Simulation summary

| compound | space group | system | method | result |
|---|---|---|---|---|
| monoclinic Co2Ru4Ni6Cu3 | #12 | - | HSE06 | density of states N(E) averaged over approximately E_F ± 0.4 eV 0.405 states/eV per atom; DOS spin polarization near E_F -0.80 %; largest local magnetic moment (spin contribution) 2.201 μ_B |
| cubic ZrCo2Zn | #225 | Al substitutional on Co, 1 in 16 | PBEsol | density of states N(E) averaged over approximately E_F ± 0.4 eV 0.609 states/eV per atom |